With r²SCAN with HSE06 band edges + a polaron self-interaction correction, we obtain for silver substituting for aluminum (Ag<sub>Al</sub>) in Ga<sub>3</sub>AlP<sub>4</sub> in P-43m (atomically ordered alloy) (remark: may be too deep; less sure for a partly filled d or f shell; a charge may not be stable) a (1-/2-) CTL above the VBM of 1.05 eV and a (1-/2-) CTL below the CBM of 1.23 eV. With PBE0-D3(BJ)//ωB97X-D3(BJ), we obtain for the gas-phase dissociative electron attachment e⁻ + WCl5(NHtBu) → WCl4(NHtBu)⁻ + Cl (remark: not checked against measurements) a thermodynamic energy threshold E<sub>thr</sub> at 0 K of -0.82 eV. Calculations on an O atom (bonded to 2 In and 1 Ga; 2.56 Å from the defect) at interstitial H (charge +1; as a hydroxyl; nearest metals In at 2.5 Å, In at 2.6 Å, In at 2.8 Å, In at 2.9 Å and Ga at 3.1 Å) in amorphous 2:3:1 indium-gallium-zinc oxide with LAK on r²SCAN geometries (remark: such values missed their lab check; a learned potential made the glass) yield a ¹⁷O quadrupole coupling C_Q (eQV_zz/h) of 5.99 MHz. Calculations on Si on W's site in amorphous Ru46W28N26 (mean over sites) with r2SCAN (remark: a learned potential made the glass) yield a net Bader charge of Si of 1.70 e, a volume of the Bader basin of Si of 8.2 Å³, a m_Si of 0 μ_B and a d<sub>NN</sub> of Si of 1.79 angstrom. With PBE0-D3(BJ) on r²SCAN+rVV10 geometries, we obtain for one He atom in amorphous Na2Si2O5 (remark: not checked against measurements; a learned potential made the glass; in some cells the top is approximate, as no saddle converged) a median of E<sub>TS</sub> − E<sub>gas</sub> for permeation over 5 cells (TS: highest point of the easiest path through the glass, gas: free-gas reference state) of 0.57 eV and a median E<sub>a</sub> for diffusion (highest transition state on the easiest route through the glass vs. the most stable site, n = 5 cells) of 0.61 eV. With r2SCAN, we obtain for a Zn atom (bonded to 5 O and 1 H; to 5 O without the defect; 2.07 Å from the defect) at an O vacancy holding two H (charge +2; as one H on metal and a hydroxyl; the missing O was bonded to 2 Ga and 2 Zn; nearest metals Zn at 1.5 Å, Ga at 1.9 Å, Zn at 2.2 Å, Ga at 2.3 Å and Ga at 3.3 Å) in amorphous In-Ga-Zn oxide (In:Ga:Zn = 1:3:2) (remark: not checked against measurements; a learned potential made the glass; without the cell's charged background, about 0.2 eV higher per unit of positive charge; with the core hole its sign may differ) an initial-state Zn 1s core-level binding energy shift relative to the Zn average in the defect-free film of -0.10 eV and an initial-state ΔBE(Zn 1s) vs. the same atom without the defect of -0.40 eV. Calculations on indium diffusing by the vacancy mechanism in Mo<sub>3</sub>Si in Pm-3n (replacing molybdenum, with a molybdenum-site vacancy as its partner) with r2SCAN yield a QTAIM (Bader) net atomic charge of In at the saddle point of 0.28 e, a m_In at the TS of 0 μ_B, a saddle-point relaxation volume of 3.6 Å³, a nearest indium-silicon distance at the transition state of 2.72 angstrom and a nearest indium-molybdenum distance at the transition state of 2.78 angstrom. With binary-encounter-Bethe (BEB) theory on G0W0 levels//ωB97X-D3(BJ), we obtain for gaseous In(NEtMe)2 (name: bis(ethylmethylamido)indium) (remark: not checked against measurements) a position of the maximum in the electron ionisation cross-section of 72 eV. Calculations on wurtzite Al<sub>0.75</sub>Sc<sub>0.25</sub>N co-doped with Zn (2.08% of cation sites) and Zr (2.08% of cation sites) (0 GPa, one Al<sub>34</sub>Sc<sub>12</sub>ZrZnN<sub>48</sub> quasirandom supercell, lowest of the unconstrained ferroelectric switching paths found, 48 formula units) with HSE06 on r²SCAN+rVV10 geometries (remark: not checked against measurements) yield a ΔE<sub>sw</sub> (switching barrier) of 69.2 meV per formula unit. With RPBE on r²SCAN geometries, we obtain for lithium diffusing by the vacancy mechanism in ScAl in Pm-3m (replacing scandium, with a scandium-site vacancy as its partner) (remark: not checked against measurements) a solute–vacancy binding enthalpy at 0 K (positive when the pair is bound) of 0.02 eV. Calculations on a shorted capacitor of wurtzite Al0.67Sc0.33N (0001) between Mo(110) electrodes (8 cation planes thick, ordered alloy with zigzag chains of the rarer cation, bcc Mo strained to fit the film, abrupt single-domain model, with Al in place of the metal of the electrode's first plane at its top interface, polarized away from the top interface, at the interface that the polarization points toward) with r²SCAN+rVV10 (remark: not checked against measurements; an electrode reconstructed) yield a number of contacts from film Sc to electrode Mo, normalized by interface area of 18.1 per nm², a minimum distance between Sc in the film and Mo in the electrode of 2.78 angstrom and a mean separation of film Sc and electrode Mo atoms in contact across the interface of 3.49 angstrom. Calculations on the splitting of surface-bound CH<sub>3</sub>OH into surface-bound CH<sub>2</sub>OH and one hydrogen adatom on ruthenium (0001) precovered with methylcyclopentadienyl at an areal density of 1.9 nm⁻² (1.59 nm² surface supercell) with harmonic transition-state theory on RPBE//rev-vdW-DF2 yield a log10 of the forward rate constant in s⁻¹ at 200 °C of 4.0, a log10 of the forward rate constant in s⁻¹ at 300 °C of 5.4, a log10 of the forward rate constant in s⁻¹ at 400 °C of 6.4 and a log10 of the reverse rate constant in s⁻¹ at 300 °C, per site at unit coverages of 6.2. Calculations on a surface Al atom (bonded to 4 O; 2.4 Å below the adsorbate-free surface's top heavy atom) beside intact adsorbed AlCl3 on clean amorphous Al<sub>2</sub>O<sub>3</sub> surface (at a coverage of 0.90/nm²) with HSE06 ΔSCF on r²SCAN+rVV10 geometries (remark: its lab check passed, but had no case like this; one small patch, and a learned potential made the glass; partly dissociated, with a bond stretched by over 18%; a bond of the surface opens) yield an Al 2p3/2 core-level shift with respect to the substrate line of 0.61 eV. With detailed balance with unit sticking on optB88-vdW//rev-vdW-DF2, we obtain for CH2CHCHCH2 adsorbed on Al-terminated Ni2Al3(10-11) (remark: the same calculation in rev-vdW-DF2 missed its lab check on binding energies) a log10 k<sub>des</sub>(200 °C) in s⁻¹ of -9.1, a log10 k<sub>des</sub>(300 °C) in s⁻¹ of -4.4 and a log10 k<sub>des</sub>(400 °C) in s⁻¹ of -1.1. Calculations on regular Si–O bond, near-interface, SiO<sub>2</sub> on Al<sub>0.25</sub>Ga<sub>0.75</sub>N polar faces (1.4 Å into the amorphous SiO2 from interface 2, the N face, (000-1), of Al0.25Ga0.75N against SiO2, total charge 0, reaction: Si-O + H2 → Si-H + H-O) with r²SCAN+rVV10 (remark: one path at one site in one model; the bonds that change differ from those named; the reactants have a lower arrangement; not checked against measurements) yield an E<sub>a</sub> (forward) of 2.93 eV. With r2SCAN, we obtain for a Ga atom (bonded to 4 O; to 5 O without the defect; 2.18 Å from the defect) at an O vacancy (charge +2; the missing O was bonded to 3 In and 1 Ga; nearest metals In at 2.1 Å, Ga at 2.2 Å, In at 2.3 Å, In at 2.6 Å and Ga at 3.4 Å) in amorphous InGaO_x (In/Ga = 1/1) (remark: such values missed their lab check; a learned potential made the glass) a gallium-71 quadrupolar coupling C_Q of 19.2 MHz and an asymmetry parameter of the nuclear quadrupole interaction of 0.76. With CCSD(T)//ωB97X-D3(BJ), we obtain for the gas-phase dissociative ionization e⁻ + LaCl3(NCMe) → LaCl2(NCMe)⁺ + Cl + 2 e⁻ (NCMe: acetonitrile) (remark: not checked against measurements) a thermodynamic energy threshold E<sub>thr</sub> at 0 K of 10.43 eV. Calculations on antisite sulfur on the zinc sublattice (S<sub>Zn</sub>) in zinc blende ZnS in F-43m (charge +2, atom: S with 2 S at 1.99 to 2.13 Å, part of the defect) with PBEsol ΔSCF on r²SCAN geometries (remark: such values missed their lab check, which had only other elements) yield a S 2p core-level shift relative to the perfect crystal of 2.21 eV. With ωB97M-V//ωB97X-D3(BJ), we obtain for gaseous W(CH3O)4Cl a multiplicity of the most stable spin state of 2. Calculations on an oxygen monovacancy (V<sub>O</sub>) in alpha-SnO in P4/nmm (spin-polarized, total moment 1 μB at charge state +1 and 0 μB at charge state 0) with HISS (remark: one charge is never the lowest (negative U); such barriers missed their lab check, and real ones can be far lower) yield a Marcus electron-capture barrier, q = +1 of 0.01 eV, a height of the crossing point above the initial-state minimum in the configuration coordinate diagram, hole capture at q = 0 of 0.02 eV and an activation barrier for capture of a hole at charge 0, Marcus model of 0.02 eV. Calculations on an In atom (with a share of the trapped electrons; neighbours O at 2.18, 2.21, 2.25 and 2.56 Å; nearest metal In at 3.06 Å; 3.71 Å from the defect) at interstitial H (charge -1; as a hydroxyl; nearest metals Ga at 2.4 Å, In at 2.8 Å, Ga at 2.9 Å, Ga at 3.1 Å and Ga at 3.4 Å) in amorphous InGaO_x (In/Ga = 1/2) with LAK on r²SCAN geometries (remark: such values missed their lab check, which had only other elements; a learned potential made the glass; metals trap two of the electrons, and in HSE06 such forms are almost never as stable as charge +1) yield a ¹¹⁵In nuclear quadrupole coupling constant (C_Q) of -329 MHz and an asymmetry parameter of the nuclear quadrupole interaction of 0.52. With transition-state theory on r²SCAN+rVV10, we obtain for one Ne atom in a-Ga<sub>2</sub>O<sub>3</sub> (at one cell's bottleneck, in a ring of 4 Ga and 4 O atoms, centred 2.03 Å from the nearest atom of the undisturbed glass, closest contact Ne to O 2.20 Å) (remark: not checked against measurements; a learned potential made the glass; uncertain by an order of magnitude or more; a real film may be far more permeable) a log10 permeability coefficient (mol m⁻¹ s⁻¹ Pa⁻¹) for that cell at 25 °C, dilute gas of -51.9, a log10 permeability coefficient (mol m⁻¹ s⁻¹ Pa⁻¹) for that cell at 200 °C, dilute gas of -38.0 and a log10 permeability coefficient (mol m⁻¹ s⁻¹ Pa⁻¹) for that cell at 400 °C, dilute gas of -30.9. Calculations on dissolved Cr in NbN in P-6m2 (rich limits set by the pure elements or spontaneous vacancies, ignoring other compounds) with r2SCAN (remark: not checked against measurements) yield an activation energy for interstitial diffusion at equilibrium under Nb-rich conditions, referenced to the most stable site of 8.35 eV and an activation energy for interstitial diffusion at equilibrium under N-rich conditions, referenced to the most stable site of 11.01 eV. Calculations on AlH(CH<sub>3</sub>)<sub>2</sub>* → AlH(CH<sub>3</sub>)* + CH<sub>3</sub>* on Br-precovered, Al-terminated Al<sub>3</sub>Ta(110) (7.2 Br/nm²) (1.4 nm² surface supercell) with harmonic transition-state theory on rev-vdW-DF2 (remark: this method missed its lab check on clean surfaces' barriers; the surface itself rearranges; the layer rearranges into a lower form than its reference; the layer has a lower arrangement that the search missed; counts from the reactant's rearranged layer; the top may be too high, as its layer is in a higher form than the reactant's; may include a further rebuilding of the surface) yield a log10 of the forward rate constant in s⁻¹ at 200 °C of 5.3, a log10 of the forward rate constant in s⁻¹ at 300 °C of 6.4 and a log10 of the forward rate constant in s⁻¹ at 400 °C of 7.1.